Simulation summary

Crystal & Case & Functional & Remark & Result \\
\hline
reaction H2O2* → 2 OH* on Ir(111) precovered with 1.9 hfac per nm² & 1.61 nm² cell, hfac: hexafluoroacetylacetonate & rev-vdW-DF2 & the saddle has no imaginary mode on a rigid slab; the saddle is mainly another motion than the bond's breaking & O···O distance in the TS, breaking bond 1.50 Å; Bader charge on the adsorbate in the transition state (net) 0.14 e; ZPE(TS) − ZPE(reactant state) -0.01 eV \\
O$_{2}$* → 2 O* on Cp-precovered Rh(211) (1.7 Cp/nm²) & lateral cell area: 1.78 nm² & rev-vdW-DF2 & the search may have missed a lower arrangement of the layer & O···O distance in the TS, breaking bond 1.69 Å; magnitude of the imaginary frequency at the transition state in the rigid-slab approximation 399 cm^-1; Bader charge on the adsorbate in the transition state (net) -0.91 e; ZPE(TS) − ZPE(reactant state) -0.03 eV \\